Simulation summary

| Crystal | Symmetry | System | Functional | Result | experiment |
|---|---|---|---|---|---|
| ordered Ga$_{0.5}$Al$_{0.5}$As | P3m1 | +3% biaxial strain parallel to (0001) | HSE06@PBE | calculated smallest direct gap 1.023 eV | - |
| GaP | P-6m2 | - | GW (G0W0 from PBE) | calculated smallest direct gap 1.736 eV | GaP (F-43m): smallest direct gap 2.78 eV (298 K, at zone centre) |
| ThCr2Si2-type Co$_{2}$BaAs$_{2}$ | I4/mmm | - | PBE | net magnetic moment 0.20 μB per atom | - |
| η-Cu2In | P63/mmc | - | PBEsol | formation energy 0.11 eV per atom | formation enthalpy -24 kJ/mol, or -0.0829 eV/atom (η) |
| C$_{3}$Si | P3m1 | +3.6% shear deformation between [0001] and [1-100] | GFN1-xTB (tight binding) | energy relative to the unstrained cell 6.124 meV/atom; shear stress 6.567 GPa | - |
| HfTiN2 | P4/mmm | +0.8% uniaxial strain along [110] | PBEsol | volume 10.5 Å³ per atom | - |
| In$_{2}$BAl$_{3}$N$_{6}$ | Cm | - | LDA | hole mass (harmonic mean over directions) 0.682 m_e | - |
| ordered Zr$_{0.25}$Hf$_{0.75}$O$_{2}$ | C222 | - | PBE | mean electron effective mass 0.62 electron masses | - |